Q: What does DFT (LDA) give for RuPd3Si2Ge2 [Pm] (remark: doubtful: it includes the strain energy of another functional's geometry)?
A: The energy of mixing from RuPd3Ge4 and RuPd3Si4 in the Pm structure is 19.43 meV/atom.